Computed values

[DFT (PBEsol)] FeIr5 (P4/mmm), Al substituting for Fe, 1 in 8: unit-cell parameter a = 2.699 Å, lattice parameter c = 11.21 Å, mean distance between the dopant and its 12 nearest neighbours = 2.656 Å, relative change in volume per atom = 0.393 %
[r2SCAN meta-GGA] Ni2In3 (P-3m1), iridium atom occupying a nickel lattice site, 1 in 12: unit-cell parameter a = 4.397 Å, lattice parameter c = 5.314 Å, mean distance between the dopant and its 11 nearest neighbours = 2.799 Å, relative change in volume per atom = 1.135 %
[r2SCAN meta-GGA] Ba2CuO3 (Immm), germanium atom occupying a copper lattice site, 1 in 5: unit-cell parameter a = 3.749 Å, cell parameter along the b axis = 4.341 Å, lattice parameter c = 12.92 Å, mean distance between the dopant and its 4 nearest neighbours = 1.822 Å, relative change in volume per atom = 2.938 %
[DFT (PBEsol)] W3Mo3Cr2N8 (P3m1): unit-cell parameter a = 2.804 Å, lattice parameter c = 22.16 Å
[r2SCAN+rVV10] TiMo2NbSe8 (Pmm2), tellurium atom occupying a selenium lattice site (next to 1 Mo and 2 Ti), 1 in 16: unit-cell parameter a = 3.390 Å, cell parameter along the b axis = 13.04 Å, lattice parameter c = 5.905 Å, mean distance between the dopant and its 3 nearest neighbours = 2.742 Å, relative change in volume per atom = 1.821 %
[r2SCAN+rVV10] CoCl3 (C2/m), tin atom occupying a cobalt lattice site, 1 in 8 (remark: doubtful: the cells may be in different spin or electronic states, so their differences needn't come from the stated change): unit-cell parameter a = 6.006 Å, cell parameter along the b axis = 10.59 Å, lattice parameter c = 6.050 Å, mean distance between the dopant and its 6 nearest neighbours = 2.445 Å, relative change in volume per atom = 14.55 %
[r2SCAN meta-GGA] Hf2SiAsTe2, atomically thin sheet: unit-cell parameter a = 3.714 Å, thickness excluding van der Waals radii = 6.883 Å
[r2SCAN meta-GGA] BaCd2N2 (P-3m1): unit-cell parameter a = 3.893 Å, lattice parameter c = 6.857 Å, ρ_calc = 7.199 g cm⁻³, ⟨dNN⟩ = 2.462 Å, mean bond length at the Ba site for 6-fold coordination = 2.877 Å
[HSE06 hybrid DFT] Al5As3Sb2 (Cm): unit-cell parameter a = 13.75 Å, cell parameter along the b axis = 4.152 Å, lattice parameter c = 10.18 Å, ρ_calc = 3.961 g cm⁻³, ⟨dNN⟩ = 2.502 Å, cell angle beta (conventional cell) = 119.5 degrees
[DFT (PBEsol)] Mg3MnN3 (P-3): unit-cell parameter a = 6.717 Å, lattice parameter c = 4.331 Å
[DFT (PBEsol)] CaPt2AuO6 (C2/m), fluorine atom occupying an oxygen lattice site (3-fold site), 1 in 18: unit-cell parameter a = 7.184 Å, cell parameter along the b axis = 10.20 Å, lattice parameter c = 3.367 Å, mean distance between the dopant and its 3 nearest neighbours = 2.156 Å, relative change in volume per atom = 1.316 %
[r2SCAN meta-GGA] Li2ScMnS4 (P2/m): unit-cell parameter a = 6.209 Å, cell parameter along the b axis = 3.641 Å, lattice parameter c = 6.380 Å
[r2SCAN meta-GGA] B2PAs (I-42d): unit-cell parameter a = 4.659 Å, lattice parameter c = 9.305 Å
[r2SCAN meta-GGA] CrGaAl2 (I4/mmm): unit-cell parameter a = 3.793 Å, lattice parameter c = 8.143 Å
[r2SCAN meta-GGA] La2Pt3SnSi4 (C222), gallium atom occupying a silicon lattice site (site 2 of 3), 1 in 12: unit-cell parameter a = 6.128 Å, cell parameter along the b axis = 6.150 Å, lattice parameter c = 10.22 Å, mean distance between the dopant and its 4 nearest neighbours = 2.534 Å, relative change in volume per atom = 0.526 %
[r2SCAN meta-GGA] LaZnAl (P4/nmm), yttrium atom occupying a lanthanum lattice site, 25% Y: unit-cell parameter a = 4.258 Å, mean distance between the dopant and its 9 nearest neighbours = 3.168 Å, relative change in volume per atom = -3.498 %
[DFT (PBEsol)] UFeGa5 (P4/mmm): unit-cell parameter a = 4.195 Å, lattice parameter c = 6.590 Å [expt.: a = 4.261, c = 6.734 Å (HoGa5Co type)]
[r2SCAN meta-GGA] In2GaAlN4 (I-4), cadmium atom occupying an indium lattice site (site 1 of 2), 12.5% Cd: unit-cell parameter a = 4.745 Å, lattice parameter c = 9.307 Å, mean distance between the dopant and its 4 nearest neighbours = 2.244 Å, relative change in volume per atom = 0.370 %
[r2SCAN meta-GGA] gamma'-MoC (P63/mmc), indium atom occupying a molybdenum lattice site (site 1 of 2), 1 in 16: unit-cell parameter a = 2.938 Å, lattice parameter c = 11.38 Å, mean distance between the dopant and its 6 nearest neighbours = 2.361 Å, relative change in volume per atom = 1.734 %
[r2SCAN meta-GGA] V2Nb3Ta2C7 (R3m), nitrogen atom occupying a carbon lattice site (site 5 of 7), 4.76% N: unit-cell parameter a = 3.114 Å, lattice parameter c = 52.99 Å, mean distance between the dopant and its 6 nearest neighbours = 2.275 Å, relative change in volume per atom = 0.196 %
[r2SCAN meta-GGA] CsCl-type CoSi (Pm-3m), titanium atom occupying a cobalt lattice site, 6.25% Ti (remark: doubtful): unit-cell parameter a = 2.781 Å, mean distance between the dopant and its 8 nearest neighbours = 2.460 Å, relative change in volume per atom = 2.025 %
[DFT (PBEsol)] Sr5InGa5 (P-6m2): unit-cell parameter a = 5.764 Å, lattice parameter c = 10.38 Å
[DFT (PBEsol)] Ta4Au, (001) film, about 11 Å thick ({110} on the underlying cubic axes): unit-cell parameter a = 3.420 Å, cell parameter along the b axis = 4.500 Å, ⟨dNN⟩ = 2.775 Å, thickness excluding van der Waals radii = 8.851 Å
[DFT (PBEsol)] CsGdZnTe3 (Cmcm), iodine atom occupying a tellurium lattice site (4-fold site), 1 in 18: unit-cell parameter a = 4.409 Å, cell parameter along the b axis = 16.80 Å, lattice parameter c = 11.65 Å, mean distance between the dopant and its 4 nearest neighbours = 3.158 Å, relative change in volume per atom = 1.478 %
[r2SCAN meta-GGA] Y2C3N6 (C2/m), manganese atom occupying an yttrium lattice site, 1 in 6: unit-cell parameter a = 14.37 Å, cell parameter along the b axis = 3.717 Å, lattice parameter c = 5.205 Å, relative change in volume per atom = -2.052 %
[r2SCAN meta-GGA] wurtz-stannite Cu2HgSiS4, molybdenum atom occupying a mercury lattice site, 1 in 4: unit-cell parameter a = 7.678 Å, cell parameter along the b axis = 6.391 Å, lattice parameter c = 6.183 Å, mean distance between the dopant and its 4 nearest neighbours = 2.416 Å, relative change in volume per atom = -1.310 %
[r2SCAN meta-GGA] V2W2CN3 (Fmm2), phosphorus atom occupying a nitrogen lattice site (next to 4 V and 2 W), 1 in 9: unit-cell parameter a = 5.561 Å, cell parameter along the b axis = 5.730 Å, lattice parameter c = 9.855 Å, mean distance between the dopant and its 6 nearest neighbours = 2.252 Å, relative change in volume per atom = 3.874 %
[r2SCAN meta-GGA] CaSi2 (I41/amd): unit-cell parameter a = 4.266 Å, lattice parameter c = 13.50 Å [expt.: a = 4.283, c = 13.53 Å (α-ThSi2 type)]
[DFT (PBEsol)] TiMn12 (C2/m): unit-cell parameter a = 9.175 Å, cell parameter along the b axis = 8.023 Å, lattice parameter c = 4.449 Å
[r2SCAN meta-GGA] CoCu (Pmma): unit-cell parameter a = 4.115 Å, cell parameter along the b axis = 2.436 Å, lattice parameter c = 4.489 Å, ρ_calc = 9.037 g cm⁻³, ⟨dNN⟩ = 2.413 Å, mean bond length at the Co site for 12-fold coordination = 2.518 Å
[r2SCAN meta-GGA] cubic perovskite SrFeO3 (Pm-3m), manganese atom occupying an iron lattice site, 1 in 8: unit-cell parameter a = 3.827 Å, mean distance between the dopant and its 6 nearest neighbours = 1.916 Å, relative change in volume per atom = -0.067 %
[r2SCAN meta-GGA] Al3N2P (Cm), silicon atom occupying an aluminum lattice site (site 5 of 6), 1 in 36: unit-cell parameter a = 12.46 Å, cell parameter along the b axis = 3.345 Å, lattice parameter c = 7.967 Å, mean distance between the dopant and its 2 nearest neighbours = 1.769 Å, relative change in volume per atom = 0.114 %